Calculated properties

Ba2Y2O5 (space group C2/m) by hybrid DFT (HSE06) => minimum distance between any two atoms 2.209 Å
Ge1 Te2 Y3 (space group C2/m) by DFT (r2SCAN) => minimum distance between any two atoms 2.884 Å
MgPt2Si2 (space group C2/m) by DFT (r2SCAN) => minimum distance between any two atoms 2.408 Å
CdHg4S5 (space group Cm) by hybrid DFT (HSE06) => minimum distance between any two atoms 2.549 Å
Ag8 In3 (space group C2/m) by DFT (r2SCAN) => minimum distance between any two atoms 2.935 Å
NbW3Mo6 (space group P21/m) by DFT (r2SCAN) => minimum distance between any two atoms 2.700 Å
La6SbBi5 (space group C2/m) by DFT (r2SCAN) => minimum distance between any two atoms 3.298 Å
InGaS2Se (space group Cm) by hybrid DFT (HSE06) => minimum distance between any two atoms 2.323 Å